First-principles data

GGA-PBEsol predicts that CoPt2Pd2 (I4mm) (on the lattice of CoPt2Ni2) has a magnetization M of 0.48 μ_B/atom.
GGA-PBEsol gives the Cu-Rh-Zn compound CuRh2Zn (I-4m2, tetragonal) (using the IrRh2Zn cell parameters) a magnetization M of 0.13 μ_B/atom.